Calculated properties

DFT-r2SCAN predicts that Ca₄Au in Fdd2 has an imaginary part of the dielectric constant due to interband transitions at 0.5 eV of 62, an imaginary part of the dielectric constant due to interband transitions at 0.75 eV of 42, an imaginary part of the dielectric constant due to interband transitions at 1 eV of 27, an imaginary part of the dielectric constant due to interband transitions at 1.25 eV of 16, an imaginary part of the dielectric constant due to interband transitions at 1.5 eV of 12 and an imaginary part of the dielectric constant due to interband transitions at 2 eV of 4.7.
r2SCAN+rVV10 gives LaIn₂SnTe₄ in P2/m an imaginary part of the dielectric constant due to interband transitions at 0.5 eV of 24, an imaginary part of the dielectric constant due to interband transitions at 0.75 eV of 14, an imaginary part of the dielectric constant due to interband transitions at 1 eV of 4.5, an imaginary part of the dielectric constant due to interband transitions at 1.25 eV of 3.6, an imaginary part of the dielectric constant due to interband transitions at 1.5 eV of 9.3 and an imaginary part of the dielectric constant due to interband transitions at 2 eV of 19.
DFT-r2SCAN predicts that Mg₃Ag₃Sn in P6₃/m has an imaginary part of the dielectric constant due to interband transitions at 3 eV of 8.6 and an imaginary part of the dielectric constant due to interband transitions at 5 eV of 2.5.
DFT-r2SCAN gives YRh₃Ge₂ in Imma an imaginary part of the dielectric constant due to interband transitions at 0.5 eV of 48, an imaginary part of the dielectric constant due to interband transitions at 0.75 eV of 51, an imaginary part of the dielectric constant due to interband transitions at 1 eV of 40, an imaginary part of the dielectric constant due to interband transitions at 1.25 eV of 34, an imaginary part of the dielectric constant due to interband transitions at 1.5 eV of 30 and an imaginary part of the dielectric constant due to interband transitions at 2 eV of 20.
DFT-r2SCAN predicts that SrPd3Ge2 in Imma has an imaginary part of the dielectric constant due to interband transitions at 0.5 eV of 59, an imaginary part of the dielectric constant due to interband transitions at 0.75 eV of 38, an imaginary part of the dielectric constant due to interband transitions at 1 eV of 26, an imaginary part of the dielectric constant due to interband transitions at 1.25 eV of 22, an imaginary part of the dielectric constant due to interband transitions at 1.5 eV of 13 and an imaginary part of the dielectric constant due to interband transitions at 2 eV of 17.
DFT-r2SCAN gives Sc₅VRu₆ in Cmmm an imaginary part of the dielectric constant due to interband transitions at 0.5 eV of 42, an imaginary part of the dielectric constant due to interband transitions at 0.75 eV of 20, an imaginary part of the dielectric constant due to interband transitions at 1 eV of 8.9, an imaginary part of the dielectric constant due to interband transitions at 1.25 eV of 7.2, an imaginary part of the dielectric constant due to interband transitions at 1.5 eV of 18 and an imaginary part of the dielectric constant due to interband transitions at 2 eV of 23.
DFT-r2SCAN predicts that Ca₂RhIrSi₂ in Ibam has an imaginary part of the dielectric constant due to interband transitions at 0.5 eV of 13, an imaginary part of the dielectric constant due to interband transitions at 0.75 eV of 10, an imaginary part of the dielectric constant due to interband transitions at 1 eV of 15, an imaginary part of the dielectric constant due to interband transitions at 1.25 eV of 25, an imaginary part of the dielectric constant due to interband transitions at 1.5 eV of 20 and an imaginary part of the dielectric constant due to interband transitions at 2 eV of 13.
DFT-r2SCAN predicts that Ba2Au7Bi in P-4m2 has an imaginary part of the dielectric constant due to interband transitions at 3 eV of 8.1 and an imaginary part of the dielectric constant due to interband transitions at 5 eV of 6.2.
r2SCAN+rVV10 gives La₃GaBr₃ in Pm3̄m an imaginary part of the dielectric constant due to interband transitions at 0.5 eV of 15, an imaginary part of the dielectric constant due to interband transitions at 0.75 eV of 14, an imaginary part of the dielectric constant due to interband transitions at 1 eV of 12, an imaginary part of the dielectric constant due to interband transitions at 1.25 eV of 16, an imaginary part of the dielectric constant due to interband transitions at 1.5 eV of 12 and an imaginary part of the dielectric constant due to interband transitions at 2 eV of 7.4.
DFT-r2SCAN predicts that Mo2Ir3B5 in Imm2 has an imaginary part of the dielectric constant due to interband transitions at 0.5 eV of 68, an imaginary part of the dielectric constant due to interband transitions at 0.75 eV of 43, an imaginary part of the dielectric constant due to interband transitions at 1 eV of 35, an imaginary part of the dielectric constant due to interband transitions at 1.25 eV of 36, an imaginary part of the dielectric constant due to interband transitions at 1.5 eV of 31 and an imaginary part of the dielectric constant due to interband transitions at 2 eV of 23.
DFT-r2SCAN gives Ba3Pt4Ga2 in C2/m an imaginary part of the dielectric constant due to interband transitions at 0.5 eV of 61, an imaginary part of the dielectric constant due to interband transitions at 0.75 eV of 35, an imaginary part of the dielectric constant due to interband transitions at 1 eV of 22, an imaginary part of the dielectric constant due to interband transitions at 1.25 eV of 13, an imaginary part of the dielectric constant due to interband transitions at 1.5 eV of 11 and an imaginary part of the dielectric constant due to interband transitions at 2 eV of 13.
DFT-r2SCAN predicts that BaLaPt₂ in R3̄m has an imaginary part of the dielectric constant due to interband transitions at 3 eV of 14 and an imaginary part of the dielectric constant due to interband transitions at 5 eV of 4.9.